cobalt aluminum germanide (CoAlGe) (space group P4/nmm, no. 129), biaxially strained by +2% in the (110) plane, cell otherwise fixed
functional: r2SCAN+SOC
magnetic moment per atom: 0.20 μB per atom